Task: estimate the r²SCAN result for PbS₂ (I4/mcm, No. 140).
Answer: vib. free energy (50 K) 27 meV atom⁻¹, vib. free energy (100 K) 20 meV atom⁻¹, vib. free energy (200 K) -7 meV atom⁻¹, vib. free energy (298 K) -45 meV atom⁻¹, vib. free energy (600 K) -203 meV atom⁻¹ and vib. free energy (1000 K) -471 meV atom⁻¹

Task: estimate the r²SCAN result for Pd₄S (P-42₁c, No. 114).
Answer: vib. free energy (50 K) 27 meV atom⁻¹, vib. free energy (100 K) 22 meV atom⁻¹, vib. free energy (200 K) 0.0 meV atom⁻¹, vib. free energy (298 K) -33 meV atom⁻¹, vib. free energy (600 K) -178 meV atom⁻¹ and vib. free energy (1000 K) -429 meV atom⁻¹

Task: estimate the r2SCAN+rVV10 result for SnAu₂F₈ (P-1, No. 2).
Answer: vib. free energy (50 K) 50 meV atom⁻¹, vib. free energy (100 K) 46 meV atom⁻¹, vib. free energy (200 K) 31 meV atom⁻¹, vib. free energy (298 K) 7 meV atom⁻¹, vib. free energy (600 K) -107 meV atom⁻¹ and vib. free energy (1000 K) -314 meV atom⁻¹

Task: estimate the r2SCAN+U result for kröhnkite-type Na₂Mn(SO₄)₂·2H₂O.
Answer: vib. free energy (50 K) 132 meV atom⁻¹, vib. free energy (100 K) 130 meV atom⁻¹, vib. free energy (200 K) 121 meV atom⁻¹, vib. free energy (298 K) 107 meV atom⁻¹, vib. free energy (600 K) 33 meV atom⁻¹ and vib. free energy (1000 K) -112 meV atom⁻¹